Simulation summary

Task: estimate the r²SCAN+U result for AgMgNiF6 [C2/c].
Answer: hole mass (at 18° from the normal to the ab plane) 3.1 m_e, hole mass (along b) 3.2 m_e and hole mass (at 18° from a) 4.6 m_e

Q: What does r2SCAN meta-GGA give for Mg14InAl [P4/mmm]?
A: The bulk modulus is 42 GPa.

Q: What does r2SCAN meta-GGA give for MnFe6Ge [P-6m2]?
A: The permittivity at 633 nm (ε1) is 6.9 and the permittivity at 633 nm (ε2) is 30.

Task: estimate the r2SCAN meta-GGA result for RhIrPt2 [P4/nmm].
Answer: colour CIELAB (L*) 91, colour CIELAB (a*) -1, colour CIELAB (b*) 2 and colour CIELAB (C*) 2

Task: estimate the r2SCAN meta-GGA result for Cu2AlGeS4 [I-42m].
Answer: permittivity at 633 nm (ε1) 5.7 and permittivity at 633 nm (ε2) 3.5

Q: What does r2SCAN meta-GGA give for TiMo [Amm2]?
A: The interband ε2 (0.5 eV) is 140, the interband ε2 (0.75 eV) is 96, the interband ε2 (1 eV) is 60, the interband ε2 (1.25 eV) is 38, the interband ε2 (1.5 eV) is 29 and the interband ε2 (2 eV) is 23.

Task: estimate the r²SCAN with spin–orbit coupling result for ZrGeO4 [I41/amd].
Answer: valence spin splitting 0.00 meV, valence spin splitting coefficient α 0.00 eV Å, conduction spin splitting 0.00 meV and conduction spin splitting coefficient α 0.00 eV Å

Task: estimate the r²SCAN+rVV10 result for MgIn2S4 [I-42m].
Answer: elastic constant (C11) 52.2 GPa, elastic constant (C12) 39.4 GPa, elastic constant (C13) 27.4 GPa, elastic constant (C33) 46.0 GPa, elastic constant (C44) 24.6 GPa and elastic constant (C66) 35.9 GPa

Q: What does r²SCAN+rVV10 give for the 121Sb Mössbauer resonance in CrSbS4 [C2/m]?
A: The isomer shift against InSb (Sb) is 1.77 mm/s, the quadrupole coupling (Sb) is 2.96 mm/s, the field gradient Vzz (Sb) is -6.74 ×10²¹ V/m² and the field gradient's asymmetry (Sb) is 0.22.

Q: What does r2SCAN meta-GGA give for YNi4Sb2 [P42/mnm]?
A: The unscreened plasma energy of free electrons is 2.94 eV, the least unscreened plasma energy over polarisations is 2.53 eV, the lowest plasmon is 16.48 eV, the plasmonic quality −ε1/ε2 at 633 nm is 0.07, the sunlight absorbed by an opaque piece is 46 % and the daylight through a 10 nm film is 32 %.

Task: estimate the r²SCAN+rVV10 result for Rb2KBi2 [C2/c].
Answer: quadrupole coupling size (K) 1.50 MHz, highest NQR line (K) 0.755 MHz, field gradient Vzz (Bi) 66.8 ×10²¹ V/m², field gradient's asymmetry (Bi) 0.64, quadrupole coupling size (Bi) 682 MHz and highest NQR line (Bi) 110 MHz

Q: What does r²SCAN with spin–orbit coupling give for Rb2Na2BaBi2 [R-3m]?
A: The valence spin splitting is 0.00 meV, the valence spin splitting coefficient α is 0.00 eV Å, the conduction spin splitting is 0.00 meV and the conduction spin splitting coefficient α is 0.00 eV Å.

Q: What does r²SCAN+rVV10 give for K3Bi3USe8 [R-3m]?
A: The sizes of spin moments (with spin-orbit coupling, U) is 1.83 μB.

Task: estimate the r²SCAN+rVV10 result for La6SbSe2S3 [C2/m].
Answer: volume 28 Å³ per atom

Task: estimate the r2SCAN meta-GGA result for MnRhVSe4 [P1].
Answer: elastic constant (C45) 2.5 GPa, elastic constant (C46) 0.6 GPa and elastic constant (C56) 8.5 GPa

Task: estimate the r2SCAN meta-GGA result for CrFeRu2 [Amm2].
Answer: nearest neighbours (Cr–Fe) 2.38 Å, nearest neighbours (Cr–Ru) 2.49 Å and nearest neighbours (Fe–Ru) 2.52 Å

Q: What does r²SCAN+rVV10 give for LiTl2AuTe2 [Ibam]?
A: The mean Bader basin volume (Li) is 3.9 Å³, the mean Bader basin volume (Tl) is 32.2 Å³, the mean Bader basin volume (Au) is 24.0 Å³ and the mean Bader basin volume (Te) is 38.3 Å³.

Q: What does r²SCAN+rVV10 give for C8H8Cl2CoN2S2 [C2/c]?
A: The energy above hull is 228 meV/atom, the cohesive energy is 4.72 eV/atom and the density is 1.92 g/cm³.

Task: estimate the HSE06 hybrid DFT result for AcWO4F [C2/m].
Answer: calculated band gap 6.2 eV

Q: What does r²SCAN+U give for CrNb2O6 [P42/mnm]?
A: The shear modulus is 109 GPa, the Young's modulus is 284 GPa, the Poisson ratio is 0.30, the density is 5.52 g/cm³, the hydrostatic bulk modulus is 237 GPa and the universal anisotropy index is 1.3.

Task: estimate the r2SCAN meta-GGA result for Mg2IrGe2 [C2/m].
Answer: interband ε2 (0.5 eV) 58, interband ε2 (0.75 eV) 40, interband ε2 (1 eV) 25, interband ε2 (1.25 eV) 19, interband ε2 (1.5 eV) 17 and interband ε2 (2 eV) 15

Q: What does r2SCAN meta-GGA give for the 119Sn Mössbauer resonance in LaNbSn3 [P63/mmc]?
A: The isomer shift against CaSnO3 or SnO2 (Sn) is 1.93 mm/s, the quadrupole splitting (Sn) is -0.79 mm/s, the field gradient Vzz (Sn) is 9.45 ×10²¹ V/m² and the field gradient's asymmetry (Sn) is 0.20.

Task: estimate the r2SCAN meta-GGA result for TiAs2 [C2/m].
Answer: resistivity times mean free path along worst axis 38.8 ×10⁻¹⁶ Ω m²

Q: What does r2SCAN meta-GGA give for Mg2RhZn [Cmcm]?
A: The resistivity times mean free path along worst axis is 25.7 ×10⁻¹⁶ Ω m².

Q: What does r²SCAN+U give for Sr2ZrVO6 [P-1]?
A: The nearest neighbours (V–O) is 1.85 Å, the nearest neighbours (Zr–O) is 2.03 Å and the nearest neighbours (Sr–O) is 2.58 Å.

Task: estimate the HSE06 hybrid DFT result for Li2HgInF8 [I-4m2].
Answer: sizes of the largest moments within atomic spheres (Hg) 0.36 μB and sizes of the largest moments within atomic spheres (F) 0.15 μB

Q: What does r²SCAN shifted to the HSE06 gap give for Mg3Si6As8 [P4332]?
A: The direct absorption at 589 nm is 0.00 per μm and the efficiency of an ideal solar cell 0.5 μm thick by direct absorption is 14.9 %.

Task: estimate the r2SCAN meta-GGA result for Mg4AuIn3 [P4/mmm].
Answer: absorption of a small sphere in water (400 to 700 nm) 8.6 μm²/μm³ and absorption of a small sphere in water (700 to 1350 nm) 1.4 μm²/μm³

Task: estimate the r2SCAN meta-GGA result for Th2AlSi2 [Immm].
Answer: colour CIELAB (L*) 81, colour CIELAB (a*) 1, colour CIELAB (b*) 0.00 and colour CIELAB (C*) 1

Task: estimate the r²SCAN+rVV10 result for AgInCr4Te8 [F-43m].
Answer: mean Bader basin volume (Ag) 25.1 Å³, mean Bader basin volume (In) 24.6 Å³, mean Bader basin volume (Cr) 12.5 Å³ and mean Bader basin volume (Te) 36.0 Å³

Task: estimate the r2SCAN meta-GGA result for Mg7Zn2Ga2 [C2/m].
Answer: mean Bader charge (Mg) 1.29 e, mean Bader charge (Zn) -2.70 e and mean Bader charge (Ga) -1.83 e

Task: estimate the r2SCAN meta-GGA result for Nb5Ga2Ge [I4/mcm].
Answer: states at the Fermi level 0.72 per eV per atom